Simulation summary

Calculations on Ge5Si11 in P1 with r2SCAN meta-GGA yield a mass per unit volume of 3.34 g/cm3, an energy relative to the most stable decomposition products of 7 meV atom⁻¹ and a cohesive energy of 4.41 eV/atom. With r2SCAN meta-GGA, we obtain for Ge1 Mn4 Pt10 Zn1 in P2/m an average volume per atom of 14.8 Å^3/atom.